Calculated properties

the reaction CCHCHCCHCC* → CCHCHC* + CHCC* on Mo(110)
functional: rev-vdW-DF2
remark: this method missed its lab check
intrinsic activation energy of the surface step, from the adsorbed reactant: 1.08 eV

bare α-quartz SiO2(0001), closed by siloxane bridges, band of the antisymmetric deformation of CH3 bonded to C (mixed with the scissor of CH2 bonded to C and N; antisymmetric deformation of CH3 bonded to N; 10 modes per cell) at the reacting site after the step Hf(NEtMe)4 → Hf(NEtMe)3* + NEtMe*, 1.4 nm² cell
functional: r2SCAN+rVV10
remark: such values missed their lab check in r2SCAN+rVV10; the product may have lower forms
lowest harmonic normal-mode frequency within the band: 1467 cm⁻¹
harmonic vibrational frequency of the band's highest mode: 1497 cm⁻¹

substitutional chlorine impurity (Cl_O) in amorphous InGaZnO4, at an O site originally bonded to Ga at 1.83 Å, Ga at 1.85 Å, Zn at 1.96 Å
functional: HSE06 hybrid DFT
remark: a learned potential made the glass; not checked against measurements; one site in one model; the ion has left its site, so it's more like an interstitial near a neutral vacancy
(-/+) defect level below the bottom of the conduction band: -0.76 eV

amorphous Si3N4 slab terminated by NH2 (4.3 nm⁻²) and NH (4.3 nm⁻²), reacted MeSO3H (split into CH3O3S (on Si) and H (on N)), coverage 0.86 per nm²
functional: r2SCAN on r2SCAN+rVV10 geometries
remark: one small patch, and a learned potential made the glass; the surface is metastable, as it has a lower form; other products may be lower
adsorbate-induced vacuum level shift relative to the adsorbate-free surface: -0.04 eV

Ru(0001)-(1×1)-H with H in all fcc hollows, N atom (in C8H25MoN4; bonded to H, 2 C and Mo) of reacted Mo(NMe2)4 (turned into C8H25MoN4 (with H from the slab, on Ru)), coverage 0.99 per nm²
functional: r2SCAN on r2SCAN+rVV10 geometries
remark: other products may be lower
ground-state Bader charge of N: -1.21 e
N Bader charge (core-hole state, incl. hole charge): -1.24 e
Bader electrons gained by the adsorbate upon core-hole creation (overestimates the charge transfer): 0.62

gaseous SiCpMe3⁺, doublet, cation of: (cyclopentadienyl)trimethylsilane
functional: ωB97X-D3(BJ)
q_Hirshfeld(Si): 0.43 e
Hirshfeld fragment charge of Cp: 0.64 e
Hirshfeld charge q(CH3) of each methyl ligand: -0.02 e
unpaired spin population on silicon from Hirshfeld analysis: 0.01
Hirshfeld spin density on the cyclopentadienyl ligand: 0.97
Hirshfeld spin population on each methyl ligand: 0

substrate-free film comprising 5 (111) cation planes of the cubic HfO2 crystal (P-43m), at -6% biaxial strain, bare, held to its symmetry
functional: PBEsol on r2SCAN+rVV10 geometries
remark: not checked against measurements
ΔE_bulk of the parent crystal at the same strain vs. the strain-free m-phase (P21/c): 305.3 meV per cation

tetragonal TiAlN2 (space group I4_1/amd, tetragonal), Si_N defect, an ordered alloy
functional: optB86b-vdW on r2SCAN geometries
remark: not checked against measurements
heat of solution of silicon (references: bulk Si, N2): 8.33 eV

amorphous Si44O66 cell representing SiOₓ at x = 1.5, reaction Si-O + HF → Si-F + H-O of one molecule with one Si-O bond, at one 1.66 Å bond picked for a low transition state, with the attacked Si bonded to 3 O and 1 Si, and the leaving O to 2 Si at an angle of 121° to the bond, before the molecule comes
functional: r2SCAN+rVV10
remark: the glass is a bond-switching model
QTAIM charge of the attacked Si center: 2.34 e
partial charge (Bader) on the leaving O: -1.63 e

amorphous In-Zn oxide (In:Zn = 1:1), In atom (neighbours O at 2.11, 2.13, 2.18, 2.22, 2.25 and 2.33 Å; nearest metal Zn at 2.98 Å; 5.38 Å from the defect) at an O vacancy (charge +1; the missing O was bonded to 1 In and 2 Zn; nearest metals Zn at 1.7 Å, Zn at 1.9 Å, In at 2.4 Å, In at 3.4 Å and Zn at 3.6 Å)
functional: r2SCAN meta-GGA
remark: not checked against measurements; a learned potential made the glass; it may ionize in a larger cell; this method's Ga and In couplings were 30 to 70% too small in two measured radicals; the isotropic part lacks core polarization; this form is never the stable one in HSE06
¹¹⁵In isotropic hyperfine coupling constant: 85.1 MHz
principal hyperfine parameter A_ii of ¹¹⁵In (smallest in magnitude): 82.8 MHz
¹¹⁵In A-tensor principal value (middle by absolute value): 83.0 MHz
¹¹⁵In A-tensor principal value (largest by absolute value): 89.5 MHz

gas-phase reaction InMe2(nBu) → InHMe2 + C4H8, C4H8: 1-butene
functional: transition-state theory on CCSD(T)//PBE0-D3(BJ)
remark: not checked against measurements
log10 k∞ (s⁻¹) at 200 °C: -3.7
log10 k∞ (s⁻¹) at 300 °C: -0.8
log10 k∞ (s⁻¹) at 400 °C: 1.2

short-circuited TiN(111)/Pca2_1-HfO2(001)/TiN(111) heterostructure with each electrode terminated by its Ti plane, 8 cation planes thick, rock-salt TiN strained to fit the film, abrupt single-domain model, polarization counted from cubic fluorite
functional: spin-polarized r2SCAN+rVV10 on geometries relaxed without spin
remark: the same calculation in HSE06 missed its lab check
Schottky barrier for electrons Φ_Bn (P away from the contact): 1.15 eV
electron injection barrier at the electrode to which the polarization points: 1.17 eV
hole Schottky barrier height with polarization pointing away from the interface: 3.82 eV
hole barrier height for polarization directed toward the interface: 3.80 eV

pyrite-type RhTe2, r2SCAN structure
functional: PBEsol + Boltzmann transport with a constant relaxation time
remark: the same calculation in r2SCAN missed its lab check on Hall coefficients for a constant mean free path
normal Hall coefficient at 295 K (low field, negative for n-type conduction): -2.94 ×10⁻¹⁰ m³/C

free-standing (111) slab of polar orthorhombic (Pca21) Hf0.5Zr0.5O2 with 5 cation layers, polar axis c, Hf and Zr in alternate planes, with 1 H2O taken up on each face per 45 Å² cell
functional: LDA on r2SCAN+rVV10 geometries
remark: not checked against measurements
bulk energy of the parent phase with respect to monoclinic P21/c bulk: 43.3 meV per cation

h-BN (space group P63/mmc), Mo on B's site
functional: r2SCAN+rVV10 with HSE06 band edges
zero-phonon line (ZPL) for hole capture at q = 0: 2.91 eV
relaxation energy for hole capture in charge state 0: 0.85 eV
average phonon energy for hole capture in charge state 0: 78 meV
classical energy barrier for hole capture by multiphonon emission at charge 0: 1.25 eV
spectral width of the emission at T = 300 K (h⁺ capture, initial q = 0): 0.64 eV